{"formula": "CsSrBr2Cl", "sg": "Cmcm", "xc": "G₀W₀@r2SCAN (with r2SCAN's spin-orbit coupling added)", "theoretical G0W0+SOC direct band gap [eV]": 7.52, "theoretical G0W0+SOC direct–fundamental gap difference [eV]": 0.00}